Calculated properties

According to PBE, rhodplumsite (Rh$_{3}$Pb$_{2}$S$_{2}$) has a DOS within ~0.2 eV of E$_{F}$ of 0.540 states/eV per atom.
At the PBE+D3(BJ) level, VMoS$_{2}$Se$_{2}$ (space group P$\bar{6}$m2) (+1.6% equibiaxial strain in (0001)) shows a DOS within ~0.2 eV of E$_{F}$ of 0.207 states/eV per atom, an electron spin polarization in an energy window around E$_{F}$ of -20.15 %, a maximum site-projected spin moment of 0.855 μB, a strain energy of 6.043 meV atom⁻¹ and a mean in-plane stress (negative in compression) of 3.362 GPa.